Crystal; Symmetry; Case; Functional; Result
yttrium scandium indium nitride YScInN3; Pmmn, No. 59; -; r2SCAN; average electron effective mass 0.42 m_0
Ti2NbMo3; C2; Fe substituting for Mo (next to 6 Mo, 4 Nb and 4 Ti), 1 in 12; LDA; D(E) averaged from about 0.4 eV below to about 0.4 eV above EF 0.949 states/eV per atom